{"compound": "Sc₂Ge₂Te₅", "space_group": "P3̄m1, #164", "system": "P3̄m1 ordering, 14% unlike pairs", "method": "LDA (VWN)", "remark": "doubtful: it includes the strain energy of another functional's geometry", "ΔE relative to the P3̄m1 ordered structure (29% unlike pairs) [meV per atom]": -9.590}